| crystal | space group | system | functional | total energy with respect to the P3m1 configuration with 33% unlike-atom pairs [meV atom⁻¹] |
|---|---|---|---|---|
| InGaAlP3 | P3m1 | P3m1 order with 0% unlike pairs | MACE-MPA-0 (machine-learned potential) | 1.270 |